Calculated properties

When Fe4O9Ta2 (Cc, #9) is calculated with r²SCAN+U shifted to the HSE06 gap, the refractive index at long wavelengths is 2.14, the electronic permittivity is 4.59, the refractive index at 589 nm is 2.21, the birefringence at long wavelengths is 0.075, the birefringence at 589 nm is 0.086 and the Abbe number is 20.

When Ba4PbS5 (I4) is calculated with r²SCAN+rVV10 shifted to the HSE06 gap, the refractive index at long wavelengths is 2.28, the electronic permittivity is 5.18, the refractive index at 589 nm is 2.41, the birefringence at long wavelengths is 0.011, the birefringence at 589 nm is 0.033 and the Abbe number is 12.

When LaNd3O6 (R-3, #148) is calculated with r²SCAN shifted to the HSE06 gap, the refractive index at long wavelengths is 1.95, the electronic permittivity is 3.80, the refractive index at 589 nm is 1.99, the birefringence at long wavelengths is 0.011, the birefringence at 589 nm is 0.012 and the Abbe number is 38.

We ran r²SCAN+rVV10 shifted to the HSE06 gap on AcCe2Cs3Te6 (C2/m, #12) and found that its refractive index at long wavelengths is 2.20, its electronic permittivity is 4.84, its refractive index at 589 nm is 2.31, its birefringence at long wavelengths is 0.083, its birefringence at 589 nm is 0.110 and its onset of direct absorption at 1 per μm is 3.62 eV.